DFT results

HSE06+D3 predicts that C$_{14}$H$_{14}$Cl$_2$N$_2$O$_4$Pt (C2/c) (at a pressure of 4.5 GPa) (remark: doubtful) has a hole mass (harmonic mean over directions) of 2.837 m_e.